Task: estimate the HSE06 result for a (111) film of TiRh3 (about 13 Å thick, with Ir for the outermost Rh).
Answer: density of states N(E) averaged over approximately EF ± 0.2 eV 0.637 states/eV per atom